According to TM, MgIn<sub>2</sub>Te<sub>4</sub> (magnesium indium telluride) (space group I422) (at 4 GPa) has a reflectance at 589 nm of 47.57 %, a refractive index at 589 nm of 4.733, an extinction coefficient at 589 nm of 1.801, a refractive index at 193 nm of 1.221 and an extinction coefficient at 193 nm of 2.399.

At the LDA level, the V-Mo-Ru compound V<sub>4</sub>Mo<sub>3</sub>Ru (space group P4/mmm) shows a reflectance at 589 nm of 64.09 %, a refractive index at 589 nm of 3.821, an extinction coefficient at 589 nm of 4.396, a refractive index at 193 nm of 0.782 and an extinction coefficient at 193 nm of 2.957.

According to r²SCAN, VBBiO (space group P4/nmm) has a reflectance at 589 nm of 61.41 %, a refractive index at 589 nm of 3.765, an extinction coefficient at 589 nm of 4.040, a refractive index at 193 nm of 0.695 and an extinction coefficient at 193 nm of 1.802.

According to r²SCAN, Ga<sub>4</sub>AlN<sub>2</sub>P<sub>3</sub> (space group R3m) (at 10 GPa) has a reflectance at 589 nm of 24.65 %, a refractive index at 589 nm of 2.969, an extinction coefficient at 589 nm of 0.099, a refractive index at 193 nm of 2.048 and an extinction coefficient at 193 nm of 2.979.

According to GGA-PBEsol, the Ni-Cu-Al compound Ni<sub>3</sub>CuAl<sub>4</sub> (space group Pmmm) has a reflectance at 589 nm of 53.38 %, a refractive index at 589 nm of 3.118, an extinction coefficient at 589 nm of 3.130, a refractive index at 193 nm of 1.359 and an extinction coefficient at 193 nm of 2.278.

At the r²SCAN level, Ag<sub>3</sub>Ge (silver germanide) (space group Pmmn) shows a reflectance at 589 nm of 62.44 %, a refractive index at 589 nm of 3.351, an extinction coefficient at 589 nm of 4.093, a refractive index at 193 nm of 1.004 and an extinction coefficient at 193 nm of 1.667.

At the GGA-PBEsol level, zinc-blende ZnO shows a reflectance at 589 nm of 14.43 %, a refractive index at 589 nm of 2.106, an extinction coefficient at 589 nm of 0.445, a refractive index at 193 nm of 2.051 and an extinction coefficient at 193 nm of 0.611. As measured, ZnO (P63mc) has a refractive index of 2.029 (at 589 nm).

According to r²SCAN, MgHg3S2Se2 (space group R3m) (-2% biaxial strain in the (0001) plane) has a reflectance at 589 nm of 24.55 %, a refractive index at 589 nm of 2.869, an extinction coefficient at 589 nm of 0.491, a refractive index at 193 nm of 2.431 and an extinction coefficient at 193 nm of 1.577.

According to GGA-PBEsol, Hf<sub>2</sub>CN (space group C2/m) (at 1.5 GPa) has a reflectance at 589 nm of 35.08 %, a refractive index at 589 nm of 1.236, an extinction coefficient at 589 nm of 1.617, a refractive index at 193 nm of 2.434 and an extinction coefficient at 193 nm of 2.036.

At the r2SCAN+rVV10 level, SnC<sub>6</sub>Si (space group Amm2) (remark: doubtful: the k-mesh, or the interpolation on it, may be too coarse) shows a reflectance at 589 nm of 13.65 %, a refractive index at 589 nm of 1.627 and an extinction coefficient at 589 nm of 0.797.

At the r²SCAN level, CaCdCu<sub>4</sub>O<sub>6</sub> (calcium cadmium copper oxide) (space group Pmm2) (-0.5% biaxial strain in the (001) plane) shows a reflectance at 589 nm of 18.00 %, a refractive index at 589 nm of 1.926, an extinction coefficient at 589 nm of 0.913, a refractive index at 193 nm of 1.789 and an extinction coefficient at 193 nm of 0.948.

At the r²SCAN level, the Sc-Cu compound Sc<sub>2</sub>Cu (space group I4/mmm) shows a reflectance at 589 nm of 54.39 %, a refractive index at 589 nm of 1.642, an extinction coefficient at 589 nm of 2.724, a refractive index at 193 nm of 1.318 and an extinction coefficient at 193 nm of 1.641.

At the r2SCAN-L level, CrB-type NbB shows a reflectance at 589 nm of 52.22 %, a refractive index at 589 nm of 3.167, an extinction coefficient at 589 nm of 3.025, a refractive index at 193 nm of 1.943 and an extinction coefficient at 193 nm of 2.464.

At the r2SCAN+rVV10 level, LiMnBiO (space group Pmma) shows a reflectance at 589 nm of 48.92 %, a refractive index at 589 nm of 2.220, an extinction coefficient at 589 nm of 2.648, a refractive index at 193 nm of 1.446 and an extinction coefficient at 193 nm of 1.315.

At the r2SCAN+rVV10 level, Hf6CrSn2 (space group P-62m) shows a reflectance at 589 nm of 49.44 %, a refractive index at 589 nm of 3.271, an extinction coefficient at 589 nm of 2.764, a refractive index at 193 nm of 1.556 and an extinction coefficient at 193 nm of 2.073.

At the GGA-PBEsol level, CaAuAs (calcium gold arsenide) (space group P-6m2) (-1.2% uniaxial strain along [1-100]) shows a reflectance at 589 nm of 45.94 %, a refractive index at 589 nm of 3.635, an extinction coefficient at 589 nm of 2.327, a refractive index at 193 nm of 1.657 and an extinction coefficient at 193 nm of 1.756.

According to rMS-RPBEl, Pb<sub>3</sub>HgTe<sub>4</sub> (lead mercury telluride) (space group P4/mmm) (at 4 GPa) has a reflectance at 589 nm of 66.26 %, a refractive index at 193 nm of 1.450 and an extinction coefficient at 193 nm of 1.664.

According to r²SCAN, LaNi<sub>4</sub>Si (lanthanum nickel silicide) (space group Cmmm) has a reflectance at 589 nm of 59.14 %, a refractive index at 589 nm of 2.445, an extinction coefficient at 589 nm of 3.474, a refractive index at 193 nm of 1.476 and an extinction coefficient at 193 nm of 1.855.

According to r²SCAN, the Au-Ag-Ga compound Au<sub>2</sub>Ag<sub>2</sub>Ga (space group P4/mbm) (-1% uniaxial strain along [110]) has a reflectance at 589 nm of 81.44 %, a refractive index at 589 nm of 0.919, an extinction coefficient at 589 nm of 4.015, a refractive index at 193 nm of 1.149 and an extinction coefficient at 193 nm of 1.398.

At the rMS-RPBEl level, trirutile MgBi<sub>2</sub>O<sub>6</sub> (+2% biaxial strain in the (001) plane) shows a reflectance at 589 nm of 20.96 %, a refractive index at 589 nm of 2.553, an extinction coefficient at 589 nm of 0.544, a refractive index at 193 nm of 1.964 and an extinction coefficient at 193 nm of 0.607.

At the HSE06+BSE level, CuPN2 (space group I-42d) (-1.6% uniaxial strain along [001]) shows a reflectance at 589 nm of 17.16 % and a refractive index at 589 nm of 2.415.

At the GGA-PBEsol level, the Eu-Mg-Ag compound EuMg<sub>2</sub>Ag<sub>4</sub> (space group I4/mmm) shows a reflectance at 589 nm of 72.59 %, a refractive index at 589 nm of 1.294, an extinction coefficient at 589 nm of 3.690, a refractive index at 193 nm of 0.879 and an extinction coefficient at 193 nm of 1.388.

According to GGA-PBEsol, Bi<sub>2</sub>Ge<sub>2</sub>Se<sub>7</sub> (space group C2/m) has a reflectance at 589 nm of 42.77 %, a refractive index at 589 nm of 3.635, an extinction coefficient at 589 nm of 1.981, a refractive index at 193 nm of 1.508 and an extinction coefficient at 193 nm of 1.618.

According to GGA-PBEsol, SeO3 (space group P6322) has a reflectance at 589 nm of 30.62 %, a refractive index at 589 nm of 2.815, an extinction coefficient at 589 nm of 1.294, a refractive index at 193 nm of 2.059 and an extinction coefficient at 193 nm of 1.657.